{"compound": "La₃ScMg", "space_group": "C2/m", "method": "DFT (r2SCAN)", "bulk modulus B [GPa]": 25}
{"compound": "LaHfF7", "space_group": "P21", "method": "DFT (r2SCAN)", "bulk modulus B [GPa]": 43}
{"compound": "Sc₂PtS", "space_group": "Cmcm", "method": "DFT (r2SCAN)", "bulk modulus B [GPa]": 115}
{"compound": "W₅Ge₃", "space_group": "I4/mcm", "method": "DFT (r2SCAN)", "bulk modulus B [GPa]": 256}
{"compound": "PdIr5S8", "space_group": "F-43m", "method": "DFT (r2SCAN)", "bulk modulus B [GPa]": 151}
{"compound": "Ca₂YScTe₄", "space_group": "P2/m", "method": "r2SCAN+rVV10", "bulk modulus B [GPa]": 54}
{"compound": "SrMg₅Al₂", "space_group": "Immm", "method": "DFT (r2SCAN)", "bulk modulus B [GPa]": 39}
{"compound": "Cu3TeS", "space_group": "P21/m", "method": "r2SCAN+rVV10", "bulk modulus B [GPa]": 54}
{"compound": "AgCuIn₁₀S₁₆", "space_group": "P-4m2", "method": "DFT (r2SCAN)", "bulk modulus B [GPa]": 74}
{"compound": "Ba₃Mg₄Ge₄", "space_group": "Immm", "method": "DFT (r2SCAN)", "bulk modulus B [GPa]": 44}
{"compound": "Mg₂CoRuAs₂", "space_group": "Ibam", "method": "DFT (r2SCAN)", "bulk modulus B [GPa]": 108}
{"compound": "Y₃CuAl₃Ge₂", "space_group": "P-62m", "method": "DFT (r2SCAN)", "bulk modulus B [GPa]": 89}
{"compound": "Y₂VGa₆", "space_group": "P-3m1", "method": "DFT (r2SCAN)", "bulk modulus B [GPa]": 86}
{"compound": "ZnH4C4O4", "space_group": "C2", "method": "DFT (r2SCAN)", "bulk modulus B [GPa]": 22}
{"compound": "BaSnO₂", "space_group": "P2₁/c", "method": "DFT (r2SCAN)", "bulk modulus B [GPa]": 52}
{"compound": "Ti₆MnCu", "space_group": "I4/mmm", "method": "DFT (r2SCAN)", "bulk modulus B [GPa]": 116}
{"compound": "Ba2YTiO6", "space_group": "Fm-3m", "method": "DFT (r2SCAN)", "bulk modulus B [GPa]": 139}
{"compound": "Ca₂PdSnO₆", "space_group": "P2₁/c", "method": "DFT (r2SCAN)", "bulk modulus B [GPa]": 168}
{"compound": "Ca2SiN2", "space_group": "Cmce", "method": "DFT (r2SCAN)", "bulk modulus B [GPa]": 91}
{"compound": "LaNi₄Ga", "space_group": "Cmmm", "method": "DFT (r2SCAN)", "bulk modulus B [GPa]": 139}
{"compound": "RbCu₂I₃", "space_group": "Cmcm", "method": "r2SCAN+rVV10", "bulk modulus B [GPa]": 18}
{"compound": "Y₆ZnIn₂", "space_group": "P-62m", "method": "DFT (r2SCAN)", "bulk modulus B [GPa]": 56}
{"compound": "Ca2Ni2Si", "space_group": "Fdd2", "method": "DFT (r2SCAN)", "bulk modulus B [GPa]": 72}
{"compound": "Ba2Ag(BO3)2", "space_group": "C2/m", "method": "DFT (r2SCAN)", "bulk modulus B [GPa]": 68}